Co2PtSi6 (Immm) by GGA-PBEsol => energy of formation -0.57 eV per atom
δ-Pd2Al3 by GGA-PBE => density 6.001 g/cm³, mean distance to the nearest neighbour 2.546 Å, lattice constant a 4.249 Å, lattice constant c 5.200 Å, mean distance from the Pd site to its 11 nearest neighbours 2.708 Å [observed: density = 6.132 g/cm³ (X-ray), a = 4.216, c = 5.166 Å (hexagonal, X-ray diffraction)]
RuBi2FeO6 (R3) by PET-OMat-S (machine-learned potential) => volume 13.2 Å³ per atom
ScSbSe2Te, nanosheet, biaxially strained in plane by +0.5% by rSCAN => calculated smallest direct gap 1.464 eV